Calculated properties

AgAlSe2O6 in Pna21, orthorhombic was studied in r2SCAN + spin-orbit coupling, where its valence spin splitting equals 0.00 meV and its conduction spin splitting equals 0.00 meV.
ReK5O6 in C2/m, monoclinic was studied in r2SCAN + spin-orbit coupling, where its valence spin splitting equals 0.00 meV, its valence spin splitting coefficient α equals 0.00 eV Å, its conduction spin splitting equals 0.00 meV and its conduction spin splitting coefficient α equals 0.00 eV Å.
Ta3Y7O18 in P-1, triclinic was studied in r2SCAN + spin-orbit coupling, where its valence spin splitting equals 0.00 meV, its valence spin splitting coefficient α equals 0.00 eV Å, its conduction spin splitting equals 0.00 meV and its conduction spin splitting coefficient α equals 0.00 eV Å.
Within r2SCAN + spin-orbit coupling, In2TeSe in P-6m2 is found to have a valence spin splitting of 0.00 meV and a conduction spin splitting of 0.00 meV.
C12H10CuIN6 in P-1, triclinic was studied in r2SCAN + spin-orbit coupling, where its valence spin splitting equals 0.00 meV, its valence spin splitting coefficient α equals 0.00 eV Å, its conduction spin splitting equals 0.00 meV and its conduction spin splitting coefficient α equals 0.00 eV Å.
Hg3TeO6 in Ia-3, cubic was studied in r2SCAN + spin-orbit coupling, where its valence spin splitting equals 0.00 meV, its valence spin splitting coefficient α equals 0.00 eV Å, its conduction spin splitting equals 0.00 meV and its conduction spin splitting coefficient α equals 0.00 eV Å.
Within r2SCAN + spin-orbit coupling, InZnKP2 in C2/m, monoclinic is found to have a valence spin splitting of 0.00 meV, a valence spin splitting coefficient α of 0.00 eV Å, a conduction spin splitting of 0.00 meV and a conduction spin splitting coefficient α of 0.00 eV Å.
SrHfSi3O9 in P-6c2 was studied in r2SCAN + spin-orbit coupling, where its valence spin splitting equals 4 meV and its conduction spin splitting equals 0.00 meV.
Within r2SCAN + spin-orbit coupling, MgNaP in P4/nmm, tetragonal is found to have a valence spin splitting of 0.00 meV, a valence spin splitting coefficient α of 0.00 eV Å, a conduction spin splitting of 0.00 meV and a conduction spin splitting coefficient α of 0.00 eV Å.
CsRb3K2I6 in C2/m was studied in r2SCAN + spin-orbit coupling, where its valence spin splitting equals 0.00 meV, its valence spin splitting coefficient α equals 0.00 eV Å, its conduction spin splitting equals 0.00 meV and its conduction spin splitting coefficient α equals 0.00 eV Å.
AgGaO2 in Pna21 was studied in r2SCAN + spin-orbit coupling, where its valence spin splitting equals 110 meV, its conduction spin splitting equals 0.00 meV and its conduction spin splitting coefficient α equals 0.07 eV Å.
Within r2SCAN + spin-orbit coupling, Rb2InGaBr6 in Fm-3m is found to have a valence spin splitting of 0.00 meV, a valence spin splitting coefficient α of 0.00 eV Å, a conduction spin splitting of 0.00 meV and a conduction spin splitting coefficient α of 0.00 eV Å.
Within r2SCAN + spin-orbit coupling, Li2PbTeO6 in R3 is found to have a valence spin splitting of 1 meV and a conduction spin splitting of 0.00 meV.
Bi2HgK2Cs2 in R-3m, rhombohedral was studied in r2SCAN + spin-orbit coupling, where its valence spin splitting equals 0.00 meV, its valence spin splitting coefficient α equals 0.00 eV Å, its conduction spin splitting equals 0.00 meV and its conduction spin splitting coefficient α equals 0.00 eV Å.
Within r2SCAN + spin-orbit coupling, Be2MgBr6 in C2/c, monoclinic is found to have a valence spin splitting of 0.00 meV, a valence spin splitting coefficient α of 0.00 eV Å, a conduction spin splitting of 0.00 meV and a conduction spin splitting coefficient α of 0.00 eV Å.
Within r2SCAN + spin-orbit coupling, AgPSe3F6 in C2/m, monoclinic is found to have a valence spin splitting of 0.00 meV, a valence spin splitting coefficient α of 0.00 eV Å, a conduction spin splitting of 0.00 meV and a conduction spin splitting coefficient α of 0.00 eV Å.
Mg2AlTaN4 in Pmn21 was studied in r2SCAN + spin-orbit coupling, where its valence spin splitting equals 0.00 meV and its conduction spin splitting equals 160 meV.
Within r2SCAN + spin-orbit coupling, AlSr3Sb3 in Pnma, orthorhombic is found to have a valence spin splitting of 0.00 meV, a valence spin splitting coefficient α of 0.00 eV Å, a conduction spin splitting of 0.00 meV and a conduction spin splitting coefficient α of 0.00 eV Å.
Within r2SCAN + spin-orbit coupling, NaKS2 in P-62m, hexagonal is found to have a valence spin splitting of 0.00 meV and a conduction spin splitting of 0.00 meV.
N2H8TiF6 in P-3m1, trigonal was studied in r2SCAN + spin-orbit coupling, where its valence spin splitting equals 0.00 meV, its valence spin splitting coefficient α equals 0.00 eV Å, its conduction spin splitting equals 0.00 meV and its conduction spin splitting coefficient α equals 0.00 eV Å.
Fr2PtCl6 in Fm-3m was studied in r2SCAN + spin-orbit coupling, where its valence spin splitting equals 0.00 meV, its valence spin splitting coefficient α equals 0.00 eV Å, its conduction spin splitting equals 0.00 meV and its conduction spin splitting coefficient α equals 0.00 eV Å.
Within r2SCAN + spin-orbit coupling, Rb6BrCl2F3 in C2/m, monoclinic is found to have a valence spin splitting of 0.00 meV, a valence spin splitting coefficient α of 0.00 eV Å, a conduction spin splitting of 0.00 meV and a conduction spin splitting coefficient α of 0.00 eV Å.
Within r2SCAN + spin-orbit coupling, CdH4P2O4 in C2/c, monoclinic is found to have a valence spin splitting of 0.00 meV, a valence spin splitting coefficient α of 0.00 eV Å, a conduction spin splitting of 0.00 meV and a conduction spin splitting coefficient α of 0.00 eV Å.
Within r2SCAN + spin-orbit coupling, CuLa2AsS5 in Cmc21, orthorhombic is found to have a valence spin splitting of 20 meV, a conduction spin splitting of 0.00 meV and a conduction spin splitting coefficient α of 0.12 eV Å.